First-principles data

1. VMnFeCo (F-43m): r2SCAN CIE L* 80, CIELAB a* -1, CIELAB b* 1, CIELAB chroma C* 2
2. Zr4ON3F5 (P2_1/c, no. 14): r²SCAN shifted to the HSE06 gap long-wavelength index of refraction 2.21, electronic dielectric constant 4.87, refractive index at 589 nm 2.28, optical birefringence (λ → ∞) 0.262, birefringence value (Δn) at λ = 589 nm 0.307, reciprocal dispersive power 23
3. Y2GeS (I41/amd): r2SCAN shear modulus 55.1 GPa, Young modulus 134 GPa, Poisson's ratio σ 0.22, theoretical density 4.99 g cm⁻³, bulk modulus 78.8 GPa, elastic anisotropy (universal index) 0.53
4. Na3In2RhO6 (C2/m): r2SCAN electron effective mass along the b axis 0.39 m_e, electron effective mass along a direction 6° from [100] 0.40 m_e, electron effective mass along a direction 6° from the reciprocal axis c* 0.42 m_e
5. La2Zn3Ga4Al (P-4m2): r2SCAN volume 20 Å^3/atom
6. C10H4Cl4N2O2 (C2/c, no. 15): r²SCAN+rVV10 shortest C–H distance 1.09 Å, shortest C–N distance 1.30 Å, shortest C–O distance 1.36 Å, shortest C–C distance 1.38 Å, shortest C–Cl distance 1.71 Å
7. Sr2RhPdAl6 (R-3m, no. 166): r2SCAN plasma frequency 2.61 eV, rms Fermi velocity ⟨v_F²⟩^(1/2) 3.77 ×10⁵ m/s, product of resistivity and mean free path 29.0 ×10⁻¹⁶ Ω m², minimum plasma frequency 2.51 eV, highest plasma frequency ω_p in any direction 2.79 eV, ρ × λ (best axis) 25.8 ×10⁻¹⁶ Ω m²
8. TiCuZnGa (Pmmm, no. 47): r2SCAN volume 14 Å^3/atom